First-principles data

compound  system  functional  remark  trap charge state in equilibrium with E$_F$ at E$_v$ of 4H-SiC [e]  equilibrium charge state at E$_F$ = E$_C$ in 4H-SiC [e]
S on C's site near the interface of SiO2 on 4H-SiC(11-20)  2.2 Å into the 4H-SiC from interface 1  r²SCAN  one site in one model; shallow levels aren't counted  1  0.00